r²SCAN run on MgZn7O8 (Cm), at 300 K finished: phonon frequency at which cumulative κ_lat reaches 50% of the total = 64 1/cm, phonon frequency at which cumulative κ_lat reaches 90% of the total = 127 1/cm
r²SCAN run on sodium niobium sulfide NaNbS2 (P6_3/mmc, #194), at a temperature of 300 K finished: phonon frequency at which cumulative κ_lat reaches 50% of the total = 102 1/cm, phonon frequency at which cumulative κ_lat reaches 90% of the total = 168 1/cm
r²SCAN+rVV10 run on AgCuIn2Te2Se2 (C2), at 300 K finished: phonon frequency at which cumulative κ_lat reaches 50% of the total = 22 1/cm, phonon frequency at which cumulative κ_lat reaches 90% of the total = 68 1/cm
r²SCAN run on tetragonal strontium molybdate, at a temperature of 600 K finished: phonon frequency at which cumulative κ_lat reaches 50% of the total = 65 1/cm, phonon frequency at which cumulative κ_lat reaches 90% of the total = 295 1/cm
r²SCAN run on sodium neodymium oxide NaNdO2 (I4_1/amd, #141), at a temperature of 600 K finished: phonon frequency at which cumulative κ_lat reaches 50% of the total = 55 1/cm, phonon frequency at which cumulative κ_lat reaches 90% of the total = 239 1/cm
r²SCAN+U run on calcium nickel manganese oxide Ca2NiMnO6 (P312, #149), at a temperature of 600 K finished: phonon frequency at which cumulative κ_lat reaches 50% of the total = 116 1/cm, phonon frequency at which cumulative κ_lat reaches 90% of the total = 280 1/cm
r²SCAN+U run on nickel cobalt fluoride Ni3CoF8 (C222, #21), at a temperature of 300 K finished: phonon frequency at which cumulative κ_lat reaches 50% of the total = 61 1/cm, phonon frequency at which cumulative κ_lat reaches 90% of the total = 166 1/cm
r²SCAN+U run on MnAlO3 (P-1), at 300 K finished: phonon frequency at which cumulative κ_lat reaches 50% of the total = 109 1/cm, phonon frequency at which cumulative κ_lat reaches 90% of the total = 302 1/cm
r²SCAN+rVV10 run on In3 Se3 Te1 (R-3, #148), at a temperature of 300 K finished: phonon frequency at which cumulative κ_lat reaches 50% of the total = 24 1/cm, phonon frequency at which cumulative κ_lat reaches 90% of the total = 61 1/cm
r²SCAN run on Li4GeO4 (lithium orthogermanate) (Cmcm, #63), at a temperature of 600 K finished: phonon frequency at which cumulative κ_lat reaches 50% of the total = 86 1/cm, phonon frequency at which cumulative κ_lat reaches 90% of the total = 249 1/cm
r²SCAN+U run on Li2MnO2 (P-3m1), at 300 K finished: phonon frequency at which cumulative κ_lat reaches 50% of the total = 95 1/cm, phonon frequency at which cumulative κ_lat reaches 90% of the total = 349 1/cm
r²SCAN run on KLi6BiO6 (R-3m), at 300 K finished: phonon frequency at which cumulative κ_lat reaches 50% of the total = 61 1/cm, phonon frequency at which cumulative κ_lat reaches 90% of the total = 295 1/cm